Computed values

PET-OMat-S (machine-learned potential) predicts that Mg2MnNi3 in P63/mmc has a compression modulus of 86 GPa.
GGA-PBEsol gives orthorhombic InAl4P4As in Imm2, #44 a compression modulus of 80 GPa.
PET-OMat-S (machine-learned potential) gives orthorhombic Y2CoIn in Cmcm, #63 a compression modulus of 57 GPa.
GGA-PBEsol predicts that monoclinic BaCoTe2O8 in C2/m, #12 has a compression modulus of 40 GPa.
SevenNet-0 (machine-learned potential) gives trigonal AuSnAs in P3m1, #156 a compression modulus of 61 GPa.
MACE-MPA-0 (machine-learned potential) gives orthorhombic Co2Pt3Cu7 in Cmmm, #65 a compression modulus of 169 GPa.
HSE gives triclinic RbK2Br3 in P1, #1 a compression modulus of 13 GPa.
MACE-MPA-0 (machine-learned potential) predicts that monoclinic Ba2CuAuAs2 in C2/m, #12 has a compression modulus of 49 GPa.